Calculated properties

DFT (PBEsol) predicts that PdLi2F3Cl (Amm2) (remark: doubtful: the gap is so narrow that the bands may be crossed or inverted) has a calculated band gap of 0.03 eV.